First-principles data

## YPtSb (110) (F-43m) grown on CdTe (110) (F-43m)
r2SCAN+rVV10 with HSE06 band edges results
valence offset (film less substrate): 1.60 eV
conduction offset (film less substrate): 0.949 eV

## BN (0001) (P6₃/mmc) grown on Gd₃NbO₇ (111) (Cmcm)
r2SCAN+rVV10 with HSE06 band edges results
remark: 4f levels left out
valence offset (film less substrate): 0.0368 eV
conduction offset (film less substrate): 1.29 eV

## Pmn21 AgCd2GaS4(010) on R-3m RbErS2(0001)
r2SCAN+rVV10 with HSE06 band edges results
remark: 4f levels left out
valence offset (film less substrate): -1.90 eV
conduction offset (film less substrate): -2.83 eV

## Pm-3m TlCl(100) on Pnma GeS(001)
r2SCAN+rVV10 with HSE06 band edges results
valence offset (film less substrate): -0.391 eV
conduction offset (film less substrate): 0.186 eV

## GaP (110) (F-43m) grown on SiSe₂ (110) (Ibam)
r2SCAN+rVV10 with HSE06 band edges results
valence offset (film less substrate): 1.03 eV
conduction offset (film less substrate): 0.584 eV

## Se (10-10) (P3₁21) grown on SrZrO₃ (100) (Pm-3m)
r2SCAN+rVV10 with HSE06 band edges results
valence offset (film less substrate): 1.70 eV
conduction offset (film less substrate): -1.57 eV

## CaIn₂P₂ (0001) (P6₃/mmc) grown on MgI₂ (0001) (P-3m1)
r2SCAN+rVV10 with HSE06 band edges results
valence offset (film less substrate): 2.58 eV
conduction offset (film less substrate): -0.414 eV

## ZnCr₂O₄ (111) (Fd-3m) grown on CaPdF₆ (01-12) (R-3)
r2SCAN+rVV10 with HSE06 band edges results
valence offset (film less substrate): 1.27 eV
conduction offset (film less substrate): 1.09 eV

## PbTiO₃ (100) (P4mm) grown on ZnS (10-10) (P6₃mc) [4H polytype]
r2SCAN+rVV10 with HSE06 band edges results
valence offset (film less substrate): -0.457 eV
conduction offset (film less substrate): -1.04 eV

## I41/a BaAu2O4(101) on R-3m MgAl2Se4(0001)
r2SCAN+rVV10 with HSE06 band edges results
valence offset (film less substrate): -0.964 eV
conduction offset (film less substrate): 0.0825 eV

## Pnma CaZrO3(010) on Fm-3m LiF(100)
r2SCAN+rVV10 with HSE06 band edges results
valence offset (film less substrate): 3.07 eV
conduction offset (film less substrate): -3.15 eV

## Ca₅P₃O₁₂F (11-20) (P6₃/m) grown on Si (111) (Fd-3m)
r2SCAN+rVV10 with HSE06 band edges results
valence offset (film less substrate): -3.54 eV
conduction offset (film less substrate): 2.89 eV

## Al₅C₃N (0001) (P6₃/mmc) grown on BaAl₂O₄ (0001) (P6₃22)
r2SCAN+rVV10 with HSE06 band edges results
valence offset (film less substrate): 3.06 eV
conduction offset (film less substrate): -0.269 eV

## Ca₂Sn (100) (Pnma) grown on BaHCl (001) (P4/nmm)
r2SCAN+rVV10 with HSE06 band edges results
valence offset (film less substrate): 4.22 eV
conduction offset (film less substrate): 0.161 eV

## AgInS₂ (110) (I-42d) grown on AlGaAs₂ (100) (P-4m2) [zincblende (110)]
r2SCAN+rVV10 with HSE06 band edges results
valence offset (film less substrate): -0.822 eV
conduction offset (film less substrate): -1.12 eV

## CdTe (111)B (F-43m) grown on BaSiO₃ (001) (P2₁2₁2₁)
r2SCAN+rVV10 with HSE06 band edges results
valence offset (film less substrate): 2.26 eV
conduction offset (film less substrate): -2.91 eV

## BP (100) (F-43m) grown on Sc₂O₃ (100) (Ia-3)
r2SCAN+rVV10 with HSE06 band edges results
valence offset (film less substrate): 3.30 eV
conduction offset (film less substrate): -0.430 eV

## Fm-3m LuN(100) on F-43m AlP(100)
r2SCAN+rVV10 with HSE06 band edges results
valence offset (film less substrate): -0.189 eV
conduction offset (film less substrate): -1.39 eV

## SrF₂ (111) (Fm-3m) grown on CaZn₂P₂ (0001) (P-3m1)
r2SCAN+rVV10 with HSE06 band edges results
valence offset (film less substrate): -6.06 eV
conduction offset (film less substrate): 1.51 eV

## NdOCl (001) (P4/nmm) grown on TiO₂ (100) (P4₂/mnm)
r2SCAN+rVV10 with HSE06 band edges results
remark: 4f levels left out
valence offset (film less substrate): 0.440 eV
conduction offset (film less substrate): 3.00 eV

## C2/m SrBi2O4(100) on F-43m ZnS(110)
r2SCAN+rVV10 with HSE06 band edges results
valence offset (film less substrate): 0.143 eV
conduction offset (film less substrate): 0.272 eV

## Pm-3m RbCaF3(100) on Ia-3 Lu2O3(100)
r2SCAN+rVV10 with HSE06 band edges results
valence offset (film less substrate): -3.42 eV
conduction offset (film less substrate): -0.421 eV

## P42/mnm TiO2(110) on Fmmm Cs2P3(001), fit 3
r2SCAN+rVV10 with HSE06 band edges results
valence offset (film less substrate): -2.80 eV
conduction offset (film less substrate): -0.817 eV

## P3121 AlAsO4(01-12) on I-42d SiO2(100), fit 2
r2SCAN+rVV10 with HSE06 band edges results
valence offset (film less substrate): -0.0958 eV
conduction offset (film less substrate): -1.69 eV